First-principles data

intermetallic Sr4Pd3Ga [Pmm2, #25] | r²SCAN | elastic shear modulus 16.9 GPa | E-modulus 44.1 GPa | Poisson's coefficient ν 0.30 | crystallographic density D_x 5.38 g/cc | bulk modulus B 36.8 GPa | elastic anisotropy (universal index) 0.22
As2S5 [Fdd2, #43] | r2SCAN+rVV10 shifted to the HSE06 gap | refractive index extrapolated to infinite wavelength 2.40 | high-frequency dielectric constant 5.77 | refractive index at 589 nm 2.57 | birefringence in the long-wavelength limit 0.360 | refractive-index anisotropy at 589 nm 0.456 | Abbe's number 11; vs lab value: As2S5 (amorphous): refractive index = 2.2 (at 633 nm)
intermetallic Na2MgIn [F-43m, #216] | r²SCAN | formation enthalpy -0.1 eV atom⁻¹
intermetallic Mg5PdAg2 [Pbam, #55] | r²SCAN | plasma frequency ω_p 6.78 eV | rms band velocity at the Fermi level 10.2 ×10⁵ m/s | product of electrical resistivity ρ and carrier mean free path λ 11.4 ×10⁻¹⁶ Ω m² | lowest Drude plasma frequency 6.60 eV | largest principal value of ω_p 6.96 eV | resistivity–mean free path product along the best axis 11.2 ×10⁻¹⁶ Ω m²
nickel iridium germanide NiIr2Ge4 [C2/m, #12] | r²SCAN | interband ε_2 at 3 eV 15 | interband ε_2 at 5 eV 12
BaCu2(TeO3)2Cl2 [P21] | r²SCAN | ratio of bulk modulus to shear modulus 2.02 | v_l 3.86 km s⁻¹ | transverse acoustic velocity 2.11 km s⁻¹ | mean sound velocity v_m 2.35 km s⁻¹ | Debye temperature θ_D 269 K | minimum lattice thermal conductivity 0.66 W/m·K
CaAcAlS4 [P21/m] | r²SCAN | electron effective mass 0.50 m_e
barium copper antimonide BaCu2Sb4 [Fddd, #70] | r2SCAN+rVV10 | real permittivity ε′ at 633 nm 10 | imaginary dielectric function ε_2(633 nm) 15
intermetallic Y5Au [C2/m, #12] | r²SCAN | first-neighbor distance r(Y–Au) 3.00 Å | nearest-neighbour Y–Y distance 3.39 Å
intermetallic ScMn2Pd5 [I4/mmm, #139] | r²SCAN | Fermi-level DOS projected onto Sc 3d orbitals (per eV per Sc atom) 0.46 | Fermi-level DOS projected onto Mn 3d orbitals (per eV per Mn atom) 0.26 | Fermi-level DOS projected onto Pd 4d orbitals (per eV per Pd atom) 0.11
nickel gallium aluminum oxide NiGaAlO4 [Imma, #74] | r2SCAN+U | formation enthalpy -2.4 eV atom⁻¹
magnesium manganese chromium sulfide Mg2MnCr3S8 [R-3m, #166] | r²SCAN | net spin moment 0.9 Bohr magnetons per atom
intermetallic Tb2Au2In [P4/mbm, #127] | r²SCAN | interband ε_2 at 3 eV 13 | interband ε_2 at 5 eV 5.5
titanium bismuth phosphide Ti6Bi2P [P-62m, #189] | r²SCAN | bulk modulus B_0 116 GPa
C7H4N2O2S2 [P2_1/c, #14] | r2SCAN+rVV10 | Bader volume averaged over C sites 9.7 Å^3 | Bader volume averaged over H sites 5.1 Å^3 | Bader volume averaged over O sites 16.9 Å^3 | Bader volume averaged over N sites 10.3 Å^3 | Bader volume averaged over S sites 26.8 Å^3
CaLa2Sn [P4/mmm], 119Sn Mössbauer spectrum | r²SCAN | tin isomer shift referenced to SnO2 or CaSnO3 1.76 mm/s | quadrupole splitting (QS) at the Sn site 0.17 mm/s | EFG V_zz (Sn) -2.09 ×10²¹ V/m² | EFG asymmetry (Sn) 0.00